- reaction Mo(PhEt)* → Mo(cyclo[C(CHCH3)CHCHCHCHCH])* + H* on Mo(111), PhEt: ethylbenzene: RPBE//rev-vdW-DF2 (remark: this method puts whole depositions too far uphill) reaction energy at infinite separation of the adsorbed species -0.04 eV
- OH-terminated α-cristobalite SiO2(101), 4.9 single SiOH/nm², reaction Ga-O-H* + Hf(NMe2)4 → Ga-O-Hf(NMe2)3* + HNMe2 (next cycle's ligand exchange; following O-H* + GaMe3 → O-GaMe2* + CH4 and then O-GaMe2* + H2O → O-GaMe(OH)* + CH4 and then O-GaMe(OH)* + H2O → O-Ga(OH)2* + CH4; the grafted Ga is bonded to one O and one OH of the surface), surface cell area 1.63 nm²: ωB97M-V//r²SCAN+rVV10 (remark: not checked against measurements; other bonds change too) energy of reaction between isolated reactants and isolated products -1.32 eV, pre-desorption reaction energy, from separated reactants to adsorbed products -3.08 eV, energy needed to release the adsorbed product into the gas phase 1.76 eV
- splitting of surface-bound SiF into adsorbed fluorine and silicon atoms on W(110): r²SCAN+rVV10//rev-vdW-DF2 (remark: not checked against measurements) reaction energy at infinite separation of the adsorbed species 0.31 eV
- step with initial state cyclo[C(CHC)CCHCHCH]* and final state CCHCHCHCCHC* on Rh (211): optB88-vdW//rev-vdW-DF2 (remark: not checked against measurements) reaction energy at infinite separation of the adsorbed species -0.23 eV
- oxygen atom transfer from the adsorbed CH(O)CHCHCHCH ring to the Ru(0001) surface to leave adsorbed Cp: r²SCAN+rVV10//rev-vdW-DF2 (remark: not checked against measurements) reaction energy at infinite separation of the adsorbed species -1.61 eV
- the reaction cyclo[CH(SiCl3)CHCHCHCH]* → cyclo[CH(SiCl2)CHCHCHCH]* + Cl* on Si-terminated TaSi2(10-12): rev-vdW-DF2 (remark: not checked against measurements) reaction energy at infinite separation of the adsorbed species -1.01 eV
- bare Si0.5Ge0.5(100), with buckled dimers (p(2×2)), etch step (*Ge)2(*SiBr)GeBr → (*Ge)2GeBr2 + *Si (Br moving from its neighbour; once the site has reacted with 1 Br2), surface unit cell of 1.22 nm²: r²SCAN+rVV10 (remark: not checked against measurements; one random arrangement of the alloy; other bonds change too; the product isn't quite the equation's) reaction energy 0.33 eV
- NH3(a) + I(a) → NH2(a) + HI(a) reaction on the Si-terminated (10-11) slab of hexagonal MoSi2: rev-vdW-DF2 (remark: not checked against measurements; the surface itself rearranges) reaction energy at infinite separation of the adsorbed species 0.95 eV
- reaction Mo((CH3)3CN)2(N(CH3)2)2* + H* → Mo((CH3)3CN)2(N(CH3)2)* + HN(CH3)2* on Mo/N-terminated β-Mo2N(001): optB88-vdW//rev-vdW-DF2 (remark: this method puts whole depositions too far uphill; the program warned about an electronic state) reaction energy at infinite separation of the adsorbed species -0.10 eV
- reaction CN* → C* + N* on Si-terminated CoSi2(111) precovered with 16.1 Si per nm², 1.12 nm² surface supercell: RPBE//rev-vdW-DF2 (remark: not checked against measurements; the surface itself rearranges; the products may have a lower form, or attract) reaction energy at infinite separation of the adsorbed species 1.96 eV
- AlN(0001) slab in which three of every four top aluminum atoms carry NH2 and the fourth carries NH3, reaction RuCpEt(CO)2 → Ru(C5H5)Et(CO)* + CO (RuCpEt(CO)2 = dicarbonyl(cyclopentadienyl)(ethyl)ruthenium), 1.00 nm² surface unit cell: rev-vdW-DF2//r²SCAN+rVV10 (remark: not checked against measurements; the polar slab has an unscreened field) reaction energy from the separated reactants to the adsorbed products 1.20 eV, ΔE, separated reactants → separated products 1.38 eV, energy cost of desorbing the volatile by-product 0.18 eV
- cyclo[CH2CH2CHCHCH]* dissociation to CpH* and H* over Ni/Si-terminated NiSi(111): optB88-vdW//rev-vdW-DF2 (remark: not checked against measurements) reaction energy at infinite separation of the adsorbed species 0.38 eV
- breakdown of CHCHCHCHCHCHCHC already adsorbed on Al-terminated θ-CuAl2(001) into co-products CHCHCHCH* and CHCHCHC*: rev-vdW-DF2 (remark: not checked against measurements) reaction energy at infinite separation of the adsorbed species 0.54 eV
- β-Si3N4(0001) surface with OH and NH densities of 6.0 and 6.0 nm⁻², respectively, reaction OH* + Hacac → acac* + H2O (Hacac = acetylacetone (enol)), 1.50 nm² surface unit cell: ωB97M-V//r²SCAN+rVV10 (remark: not checked against measurements; the slab has a lower form) reaction energy from the separated reactants to the adsorbed products -0.46 eV, ΔE, separated reactants → separated products -0.01 eV, energy cost of desorbing the volatile by-product 0.45 eV
- bare C54-TiSi2(001) slab, reaction Ru(tmm)(CO)3 → Ru(tmm)(CO)2* + CO* (Ru(tmm)(CO)3 = tricarbonyl(trimethylenemethane)ruthenium) at a full inhibitor layer of pyridine (bound by pyridine → C5H4N* + H*; 3.8 per nm²), less one molecule per cell,, 1.57 nm² surface unit cell: rev-vdW-DF2//r²SCAN+rVV10 (remark: not checked against measurements; the slab has a lower form) reaction energy from the separated reactants to the adsorbed products -0.08 eV
- the reaction Sc(C2H4)Cl2* → ScCl2* + C2H4* on Al/Sc-terminated Al3Sc(111): RPBE//rev-vdW-DF2 (remark: this method puts whole depositions too far uphill) reaction energy at infinite separation of the adsorbed species -0.09 eV